HSE06+rVV10 on r2SCAN+rVV10 geometries run on single Pb atom on freestanding monolayer 1H-MoS2 with a V_Mo defect (remark: not checked against measurements; assumes that the spin changes freely; leaving the opening costs more) finished: out-of-plane migration barrier through the layer from the landing site = 1.04 eV
LC-ωPBE-D3(BJ)/SMD//B3LYP-D4 run on aqueous etch step in which H2O cleaves the Si-Si bond of SiH2(OH)-Si(GeH3)3 (cluster model of SiGe), in neat water with 3 additional explicit waters, direct route without adduct formation (remark: this method missed its lab check) finished: free energy of the pre-reaction complex with respect to the isolated reactants at 25 °C = 16.2 kJ mol⁻¹, Gibbs energy of the first transition state relative to the separated reactants (Si-O forms, Si-Si breaks and 2 H transfers, 25 °C) = 101.6 kJ/mol, free energy at 25 °C of the bond-cleaved intermediate with a new group on the centre, relative to the isolated reactants = 81.9 kJ mol⁻¹, relative Gibbs energy of the post-reaction complex (25 °C, separated reactants as zero) = -62.3 kJ mol⁻¹
r2SCAN+rVV10 run on unsupported 8-cation-layer (101) slab cleaved from ferroelectric o-Hf0.5Zr0.5O2 (Pca21), spontaneous polarization along c, Hf/Zr/Hf/Zr plane sequence, 4 H2O/37 Å² adsorbed on each face, 1 H⁺/37 Å² shifted from the + face to the − face (remark: not checked against measurements) finished: surface excess stress parallel to the cell edge of length 5.04 Å (positive values indicate tension) = 0.57 N/m, surface stress ⊥ 5.04 Å cell edge (+ tensile, − compressive) = 0.24 N/m, unsigned shear surface stress along the cell's 5.04 Å side = 0.27 N/m
scalar-relativistic r2SCAN run on free pair of neutral arsenic and krypton atoms, lowest state found, head-on (180° c.m. scattering), c.m. energies (remark: not checked against measurements) finished: distance of closest approach r_0 at E = 1 eV = 2.604 Å, distance of closest approach r_0 at E = 3 eV = 2.095 Å, distance of closest approach r_0 at E = 10 eV = 1.707 Å, distance of closest approach r_0 at E = 30 eV = 1.413 Å, distance of closest approach r_0 at E = 100 eV = 1.101 Å, distance of closest approach r_0 at E = 300 eV = 0.837 Å